First-principles data

NaAlO₂ (sodium aluminum dioxide) (P6₃/mmc) by SCAN (remark: doubtful) -> reciprocal of the direction-averaged inverse hole effective mass 1.104 m0
PSF₃ (trifluorophosphine sulfide) (Pmn2₁) by r2SCAN+D4 -> reciprocal of the direction-averaged inverse hole effective mass 2.060 m0
ScBr₂Cl (P1) by r2SCAN+D3(BJ) -> reciprocal of the direction-averaged inverse hole effective mass 1.312 m0, highest Gamma-point phonon wavenumber of the calculated cell 330.1 cm-1, alloy formation enthalpy from the R3̄ parent compounds ScBr₃ and ScCl₃ 3.268 meV per atom
Al4TiO8 (C2/m) by GGA-PBEsol -> reciprocal of the direction-averaged inverse hole effective mass 3.728 m0, isotropic shear modulus μ (Hill approximation) 96.18 GPa, polycrystalline Young's modulus (Hill) 244.1 GPa, highest Gamma-point phonon wavenumber of the calculated cell 870.8 cm-1, Poisson's ratio (Hill) 0.269, isotropic aggregate V_P 9.258 km/s